Calculated properties

Within DFT (LDA), wurtzite Al0.75Sc0.25N doped with 4.17% In on the cation sites (stress-free, one quasi-random Al34Sc12In2N48 cell, uniform polarization reversal through the layered hexagonal structure) (remark: not checked against measurements) is found to have a polarization switching barrier of 103.9 meV per formula unit, an energy of the switched state relative to the initial state, with the dopant sites unchanged of 6.5 meV per formula unit and a ½ΔP on switching, c-axis component of 117.7 μC cm⁻².

an isolated Ca⁰–Ca⁰ atom pair (lowest electronic state found, the interaction energy over the bare nuclei's repulsion) was studied in scalar-relativistic r²SCAN (remark: not checked against measurements), where its screening function Φ(R = 1.1 Å) equals 0.0123, its screening function Φ(R = 1.2 Å) equals 0.00942, its screening function Φ(R = 1.3 Å) equals 0.00723, its screening function Φ(R = 1.4 Å) equals 0.00555, its screening function Φ(R = 1.5 Å) equals 0.00425 and its screening function Φ(R = 1.6 Å) equals 0.00327.

a free-standing (112) film of 6 cation layers cut from anatase (I41/amd) TiO2 (with 1 × (O added as a peroxide) on each face per 29 Å² cell) was studied in r²SCAN+rVV10 (remark: the same calculation in HSE06 missed its lab check; the k-mesh can miss a band edge), where its ionisation energy I from bulk Ev (mean of top and bottom faces) equals 8.25 eV.

The reaction Si-O + H2O → Si-OH + H-O of one molecule with one Si-O bond in FSG dielectric (SiOF) with [F] = 7 at.% (Si36F8O68) (mean over 3 typical bonds) was studied in r²SCAN+rVV10 (remark: barely checked against measurements; the glass is a bond-switching model; probably about 0.2 eV too low, to judge by coupled cluster on molecules), where its energy of the activated complex relative to the free gas and the bare glass equals 1.28 eV and its Ea (from the molecule's lowest state next to the bond) equals 1.52 eV.

α-PbO2-type TiO2 with 4 Ta for Ti and 1 Ti vacancy in 16 formula units (lowest arrangement found, stress-free) was studied in DFT-PBEsol (remark: the same calculation in r2SCAN+rVV10 missed its lab check; the rutile cell can't hold a distortion that may lower it; these methods wrongly put other TiO2 phases below rutile; the α-PbO2-type cell's phonons weren't tested), where its relative energy (rutile = 0) equals -7.0 meV per formula unit.

Within r²SCAN+rVV10, perovskite-phase SrTiO3 with 1 yttrium and 1 niobium co-substituted for titanium in every 8 formula units (lowest arrangement found, stress-free, space group P1, pseudocubic axes a ≤ b ≤ c) (remark: this method missed its lab check; the cell is polar, so this may be a frozen ferroelectric's response; omits the quantum motion that keeps real SrTiO3 non-polar) is found to have a soft-mode frequency (E ∥ a) of 159 1/cm, a polar soft-mode frequency ωSM along b of 201 1/cm, a polar soft-mode frequency ωSM along c of 218 1/cm, a fraction of the a-axis ionic permittivity due to the soft mode of 0.18, a soft-mode fraction of the ionic dielectric constant along b of 0.25 and a c-axis soft-mode contribution normalized to the c-axis ionic dielectric constant of 0.11.

Within DFT (r2SCAN), layered hexagonal (held flat) Al0.67Sc0.33N with La on 4.17% of the cation sites (stress-free, one quasi-random Al30Sc16La2N48 cell) (remark: not checked against measurements) is found to have a relative energy with respect to the wurtzite phase of 138.6 meV per formula unit.

Within r²SCAN-D4//ωB97X-D3(BJ), gaseous SiH3(iPr) (name: isopropylsilane) (remark: not checked against measurements) is found to have an IE_v of 9.98 eV and an adiabatic IE of 9.02 eV.